Computed values

[r²SCAN+rVV10] Ge₂O₃ [R3̄], isolated sheet, 2 layers: calculated band gap = 3.54 eV
[mBEEF] Ag₂S₃ [Fdd2], (100) surface plane, 15.0 Å film: ionization energy = 5.72 eV
[rVV10] NbSeI3 [C2/c], Cl substituting for Se, 1 in 8 (remark: doubtful: it relaxed to a cell whose proportions differ from the given one's by over 8%): net spin moment of the cell = 1 μB, largest spin moment on one atom = 0.284 μB
[GAM] Ni₂AuZn [Pmmn], (100) surface plane, 8.5 Å film (remark: doubtful: it includes the strain energy of another functional's geometry): surface energy = 1.21 J/m²
[r2SCAN meta-GGA] Nb₄Co₃RuAl₂ [C2]: density of states within about 0.4 eV of the Fermi level = 0.860 states/eV per atom
[r²SCAN+SOC] HfPd₆Zn₅ [Cmmm], (010) surface plane, 6.0 Å film (remark: doubtful: it includes the strain energy of another functional's geometry): surface energy = 1.48 J/m²
[DFT (PBEsol)] Ba₆PtS₅ [C2/m]: shear modulus (Hill average) = 25.01 GPa, Young's modulus (Hill average) = 63.43 GPa, Poisson's ratio (Hill average) = 0.268, longitudinal speed of sound in a polycrystal = 3.909 km/s, transverse speed of sound in a polycrystal = 2.200 km/s
[r2SCAN meta-GGA] PbSn5S6 [C2/m]: volume = 24.8 Å³ per atom
[HSE06 hybrid DFT] Y₂Se₂Te [Immm], (010) surface plane, 8.4 Å film: calculated band gap = 2.38 eV
[HISS] TlInTiF₆ [Cm], (010) surface plane, 12.1 Å film: ionization energy = 7.21 eV
[SevenNet-0 (machine-learned potential)] Ti₆FeIn₂ [P6̄2m], neutral point defect Tiᵢ, 27-atom cell, from the pure elements: formation energy = 1.44 eV
[DFT (PBEsol)] Ca₂Au₂Al [C2/c] (remark: without LO-TO splitting): highest zone-center phonon = 295 cm⁻¹
[rMS-RPBEl] Ni₅AsTe₂ [I4/mmm], isolated sheet, 3 layers: work function = 4.03 eV
[DFT (PBEsol)] Ti₆VSb₂ [P6̄2m], point defect Pb_Sb, 1 in 6: density of states within about 0.4 eV of the Fermi level = 1.030 states/eV per atom
[r²SCAN+SOC] Ta3Nb2TiC6 [P-1], Si substituting for C (next to 2 Nb, 3 Ta and 1 Ti), 1 in 12: density of states within about 0.4 eV of the Fermi level = 0.324 states/eV per atom
[DFT (PBEsol)] Mn4CuS8 [F-43m], (001) surface, 9.2 Å film (remark: not the ground state; doubtful): ionization energy = 5.45 eV
[HSE06 hybrid DFT] Ga₂AlAsSb₂ [P1]: median energy of the optical transitions = 4.118 eV
[optB88-vdW] Ru₂Ge₃ [P4̄c2], point defect Ag_Ru (site 1 of 3), 1 in 16 (remark: doubtful: it includes the strain energy of another functional's geometry): substitution energy = 3.02 eV
[DFT (PBEsol)] InAl4As3Sb2 [C2], (100) surface, 14.1 Å film: calculated smallest direct gap = 0.532 eV
[MACE-MPA-0 (machine-learned potential)] Ag₁₅InSn₄ [P4/mmm], neutral point defect Sn_Ag (site 1 of 6), 40-atom cell, from the pure elements: formation energy = 0.49 eV
[r2SCAN meta-GGA] Mg₁₄GaSn [P4/mmm], neutral point defect V_Mg (site 5 of 5), 32-atom cell: density of states within about 0.4 eV of the Fermi level = 0.381 states/eV per atom
[HSE06 hybrid DFT] BaVS2O8 [R-3]: lattice constant a = 4.937 Å, lattice constant c = 22.48 Å
[r2SCAN meta-GGA] TiV2, (10-10) film, about 13 Å thick: density of states within about 0.2 eV of the Fermi level = 1.674 states/eV per atom
[HSE06 hybrid DFT] tetragonal SrTiO3 [I4/mcm], N substituting for O (6-fold site), 1 in 24 (remark: doubtful: it includes the strain energy of another functional's geometry): substitution energy = 5.58 eV
[DFT (PBEsol)] AlB2-type HfB₂ [P6/mmm], (101̄1) surface plane, 14.9 Å film: surface energy = 3.29 J/m²
[optB88-vdW] HfSb₂ [P4/nmm], point defect Ta_Hf, 1 in 8: density of states within about 0.4 eV of the Fermi level = 0.354 states/eV per atom
[r2SCAN meta-GGA] ordered Hf₀.₅Ti₀.₅V₄Si₃ [C2], neutral point defect Vac_Si (10-fold site), 32-atom cell: density of states within about 0.4 eV of the Fermi level = 0.778 states/eV per atom
[PET-OMat-S (machine-learned potential)] Sc₃C₂Sb [P6₃/mmc], neutral point defect V_Sb, 36-atom cell, from the pure elements: formation energy = 1.20 eV
[HSE06 hybrid DFT] La₂NBi, (100)-oriented slab, about 7 Å thick, with In for the outermost La: calculated band gap = 0.00 eV
[N12-SX] hexagonal YH3O3 [P63/m]: calculated smallest direct gap = 5.671 eV
[MACE-MPA-0 (machine-learned potential)] TiCo2Al3 [P4/mmm]: formation energy = -0.54 eV per atom
[vdW-DF2] LiCuIn₂Se₄ [I4̄2m], point defect Sn_In, 1 in 8 (remark: doubtful: it includes the strain energy of another functional's geometry): substitution energy = 0.74 eV